Simulation summary

We ran r2SCAN with semicore states on an O atom (bonded to 2 Ga and 1 Zn at 1.83 to 1.90 Å) in InGaZnO$_4$ in a low-density amorphous state at 4.75 g/cm³ (quenched structure 3, no defects) (remark: such values missed their lab check; a learned potential made the glass) and found that its ¹⁷O quadrupolar coupling constant C_Q is 4.50 MHz.